formula & symmetry & system & theory & remark & result \\
\hline
La8PtGe5 & I-4 & Sb substituting for Ge (site 2 of 2), 1 in 10 & SCAN+rVV10 & doubtful: it includes the strain energy of another functional's geometry & substitutional energy -0.8 eV \\
Sc2NbVO8 & Amm2 & - & r2SCAN & - & onset of the high-absorption region (α ≥ 10/μm) 4.117 eV; reflectance (589 nm) 13.92 %; index of refraction at 589 nm 2.190; extinction coefficient κ (λ = 589 nm) 0.000; index of refraction at 193 nm 2.166; extinction coefficient κ (λ = 193 nm) 1.181 \\